compound  space group  functional  result
monoclinic cesium neodymium erbium selenide Cs3Nd2ErSe6  C2/m, no. 12  r2SCAN+rVV10  hole effective mass along the a axis 0.58 m_0; b-axis hole mass mh,b 0.59 m_0; hole effective mass perpendicular to the ab plane 3.8 m_0
rhombohedral cesium potassium cadmium chloride Cs3K3CdCl8  R-3m, no. 166  r2SCAN+rVV10  m* of holes parallel to the (001) plane 28 m_0; c-axis hole mass mh,c 32 m_0
orthorhombic OsOBrCl  Imm2, no. 44  r2SCAN+rVV10  b-axis hole mass mh,b 0.15 m_0; c-axis hole mass mh,c 9.0 m_0; hole effective mass along the a axis 10 m_0
rhombohedral silver zinc tin chloride Ag2ZnSnCl6  R3, no. 146  r2SCAN  m* of holes parallel to the (001) plane 1.9 m_0; c-axis hole mass mh,c 1.5 m_0